DFT results

HSE06 run on baddeleyite-type HfO2, Co_i, charge 0, spin 1/2, about C1 symmetry, nucleus: Co with 4 O at 1.92 to 2.16 Å and 5 Hf at 2.60 to 2.75 Å, part of the defect and with the most spin (remark: transition-metal guests' couplings missed their lab check; the orbital term is left out, and may be large) finished: principal ⁵⁹Co hyperfine value (smallest in size) = -330 MHz, principal ⁵⁹Co hyperfine value (middle in size) = -472 MHz, principal ⁵⁹Co hyperfine value (largest in size) = -608 MHz, core-polarization part of the isotropic ⁵⁹Co hyperfine coupling = -381 MHz
HSE06 run on diamond cubic Si, Co_Si, charge -2, spin 3/2, about Td symmetry, nucleus: Co with 4 Si at 2.31 Å, part of the defect and with the most spin (remark: transition-metal guests' couplings missed their lab check; sensitive to the k-mesh; the orbital term is left out, and may be large) finished: principal ⁵⁹Co hyperfine value (smallest in size) = -63.4 MHz, principal ⁵⁹Co hyperfine value (middle in size) = -63.4 MHz, principal ⁵⁹Co hyperfine value (largest in size) = -63.4 MHz, core-polarization part of the isotropic ⁵⁹Co hyperfine coupling = -176 MHz
HSE06 run on alpha-GaN, Co_Ga, charge 0, spin 2, about Cs symmetry, nucleus: Co with 4 N at 1.94 to 1.96 Å, part of the defect and with the most spin (remark: transition-metal guests' couplings missed their lab check; the orbital term is left out, and may be large) finished: principal ⁵⁹Co hyperfine value (smallest in size) = -43.9 MHz, principal ⁵⁹Co hyperfine value (middle in size) = -177 MHz, principal ⁵⁹Co hyperfine value (largest in size) = -178 MHz, core-polarization part of the isotropic ⁵⁹Co hyperfine coupling = -187 MHz